Within r²SCAN+rVV10, the band of the antisymmetric B-H stretch of BH2 bonded to Ge and Si (one mode per cell) at the reacting site after the step B2H6(g) → BH3* + BH3(g) (at the two atoms of one dimer (bare Si and bare Ge)) on otherwise hydrogen-saturated 2×1 silicon (001) surface (cell area 2.4 nm²) (remark: the product may have lower forms) is found to have a mean length of the stretching bonds of 1.196 Å and a Cartesian force constant between the bond's two atoms (along the bond) of 21.5 eV/Å².
The band of the symmetric C-H stretch of CH3 bonded to N (2 modes per cell) at the reacting site after the step O-H* + SiMe2(NMe2)2 → O-SiMe(NMe2)2* + CH4 on amorphous SiO₂ slab bearing 4.1 OH per square nanometer of surface (cell area 1.5 nm²) was studied in rev-vdW-DF2 (remark: one small patch, and a learned potential made the glass; the product may have lower forms), where its mean length of the stretching bonds equals 1.107 Å.